[RPBE ΔSCF on r²SCAN+rVV10 geometries] pristine CoSi2(111) terminated by a complete Si–Co–Si triple layer, surface Si atom (bonded to 3 Co and 2 Si, and to O of the adsorbate; level with the adsorbate-free surface's top heavy atom) beside intact adsorbed COS, adsorption density 0.91 nm⁻² (remark: its lab check passed, but had no case like this; at best metastable, as a reacted form is lower): core-level Si 2p3/2 binding energy (from the Fermi level, calibrated to one measured line) = 99.81 eV, core-level Si 2p3/2 binding-energy shift (relative to the substrate's own line) = 0.32 eV